HISS run on Ba3Ta4O12 (Im-3m), Bi substituting for Ta, 1 in 8 finished: density of states within about 0.4 eV of the Fermi energy = 0.078 states/eV per atom
HSEsol run on Rh₄Ir (R-3m), silver-on-rhodium substitution (next to 3 Ir and 9 Rh), site fraction 1/28 finished: density of states within about 0.4 eV of the Fermi energy = 0.856 states/eV per atom
GGA-PBEsol run on FeSi-type AlPt, ruthenium-on-aluminum substitution, site fraction 1/16 finished: density of states within about 0.4 eV of the Fermi energy = 0.374 states/eV per atom
HSE06 hybrid DFT run on BiMg₁₅ (P-6m2), indium-on-magnesium substitution (site 2 of 5), site fraction 1/30 finished: density of states within about 0.4 eV of the Fermi energy = 0.360 states/eV per atom